Simulation summary

According to hybrid DFT (HSE06), interstitial oxygen close to the interface of SiO₂ with the (11̄00) face of 4H-SiC (interface 2, site 0.0 Å inside 4H-SiC, bonding (1C, 1Si) at +1 and 2Si at -2) (remark: one site in one model; one charge is only metastable; this method missed its lab check) has a vertical level above valence band of 4H-SiC (charge +1 to 0) of 0.45 eV, a relaxation energy after the vertical transition (charge +1 to 0) of 0.57 eV and a mass-weighted displacement ΔQ between the charge states (+1/0) of 1.1 amu^½ Å.